{"compound": "amorphous SiO2 with 4.1 OH per nm²", "system": "tris(methylcyclopentadienyl)yttrium adsorbed on a full inhibitor layer of (dimethylamino)trimethylsilane (bound by SiMe3(NMe2) + H* → SiC3H9* + C2H7N; 2.8 per nm²), less one molecule per cell,, 1.45 nm² cell", "method": "transition-state theory on r2SCAN+rVV10", "remark": "not checked against measurements; one patch of a glass that a learned potential made; the slab has a lower form; with estimated vibrations", "Arrhenius activation energy for molecular desorption (250 °C) [eV]": 0.82, "log10(ν_des / s⁻¹) for desorption of the intact molecule at 250 °C": 18.2, "log10 of the first-order rate constant for molecular desorption in s⁻¹ at 150 °C": 8.4, "log10 of the first-order rate constant for molecular desorption in s⁻¹ at 250 °C": 10.3, "log10 of the first-order rate constant for molecular desorption in s⁻¹ at 350 °C": 11.6}
{"compound": "4H-SiC(0001) surface with each outermost Si atom capped by a single H", "system": "reaction Si-H* + MoF6 → Si-MoF5* + HF, surface cell area 0.98 nm²", "method": "r2SCAN+rVV10", "remark": "on the hexagonally stacked one of this polytype's two terraces", "interatomic distance across the newly formed Mo–Si bond in the relaxed product [angstrom]": 2.82}
{"compound": "amorphous Si3N4 slab terminated by F (4.3 per nm²) and NH (4.3 per nm²)", "system": "reaction RuCp2 → Ru(C5H5)* + C5H5* (opening one of the surface's Si-N bonds; RuCp2 = bis(cyclopentadienyl)ruthenium), surface cell area 1.16 nm²", "method": "r2SCAN+rVV10", "remark": "its edge-sharing tetrahedra may be unusually reactive; one patch of a glass that a learned potential made; the slab has a lower form", "interatomic distance across the newly formed Ru–N bond in the relaxed product [angstrom]": 1.95, "interatomic distance across the newly formed C–Si bond in the relaxed product [angstrom]": 1.90}
{"compound": "bare (110) face of tungsten", "system": "bis(diethylamino)silane adsorbed on a full inhibitor layer of aniline (bound by aniline → C6H6N* + ½ H2; 2.7 per nm²), surface cell area 1.48 nm²", "method": "rev-vdW-DF2//r2SCAN+rVV10", "remark": "not checked against measurements", "adsorption energy of the intact molecule, negative when bound [eV]": -0.76}
{"compound": "chlorinated monoclinic HfO2(-111), with 2.3 terminal Cl and 6.9 bridging Cl per nm²", "system": "aniline adsorbed, 1.31 nm² cell, gas at 10 Pa", "method": "transition-state theory on HSE06-D3(BJ)//r2SCAN+rVV10", "remark": "not checked against measurements; includes the strain of a crowded layer", "log10 of the fractional coverage of physisorbed or chemisorbed intact molecules in equilibrium with the gas at 250 °C, not counting reactions": -6.6}
{"compound": "bare (100) face of TiN", "system": "reaction [C2H4S2]H* + MoO2Cl2 → [C2H4S2]MoO2Cl* + HCl at a full inhibitor layer of 1,2-ethanedithiol (bound by ethanedithiol → C2H5S2* + ½ H2; 3.4 per nm²), at a gas pressure of 10 Pa, in a 1.78 nm² simulation cell", "method": "transition-state theory on r2SCAN+rVV10", "remark": "not checked against measurements; a higher saddle may lie on the way; an unconfirmed saddle; the reference layer relaxed to a lower form; with estimated vibrations", "Arrhenius activation energy Ea with the adsorbed state as initial state, T = 400 °C [eV]": 0.83, "log10 of the prefactor of the reaction from the adsorbed state in s⁻¹ at 400 °C": 13.2, "log k (base 10, k in s⁻¹) for the surface reaction from the adsorbed state at 400 °C": 7.0, "decadic logarithm of the reaction probability per incident molecule at 400 °C": 0.0}
{"compound": "a-Al2O3 with a surface OH coverage of 7.2 per nm²", "system": "reaction O-H* + MoO2(acac)2 → O-MoO2(acac)* + Hacac (MoO2(acac)2 = bis(acetylacetonato)dioxomolybdenum) at a full inhibitor layer of bis(dimethylamino)dimethylsilane (bound by SiMe2(NMe2)2 + H* → SiC4H12N* + C2H7N; 1.8 per nm²), surface cell area 1.11 nm²", "method": "HSE06-D3(BJ)//r2SCAN+rVV10", "remark": "not checked against measurements; one patch of a glass that a learned potential made; the slab has a lower form", "reaction energy with the products still adsorbed, referenced to the separated reactants [eV]": -1.39, "overall reaction energy, separated reactants to separated products [eV]": -0.81}
{"compound": "a-MoO3 with 4.1 OH/nm² (Mo native oxide model)", "system": "bis(ethylcyclopentadienyl)ruthenium adsorbed on a full inhibitor layer of butylphosphonic acid (bound by BuPO3H2 + OH* → PC4H10O3* + H2O; 3.4 per nm²), at a gas pressure of 10 Pa, in a 1.46 nm² simulation cell", "method": "transition-state theory on HSE06-D3(BJ)//r2SCAN+rVV10", "remark": "not checked against measurements; one patch of a glass that a learned potential made; with estimated vibrations", "log10 of the fractional coverage of physisorbed or chemisorbed intact molecules in equilibrium with the gas at 250 °C, not counting reactions": -10.2}